Calculated properties

| crystal | case | method | remark | log10 of the forward rate constant from the adsorbed state (s⁻¹) at 250 °C |
|---|---|---|---|---|
| OH-terminated amorphous SiO₂ (4.1 OH nm⁻²) | reaction [C2H3O2]* + Ti(NMe2)4 → NMe2* + [C2H3O2]Ti(NMe2)3 (Ti(NMe2)4 = tetrakis(dimethylamido)titanium) at a full inhibitor layer of acetic acid (bound by AcOH + OH* → C2H3O2* + H2O; 3.4 per nm²), less one molecule per cell,, surface cell area 1.45 nm², p = 10 Pa | transition-state theory on optB88-vdW//r2SCAN+rVV10 | not checked against measurements; an unconfirmed saddle; one patch of a glass that a learned potential made; the slab has a lower form; with estimated vibrations | 0.9 |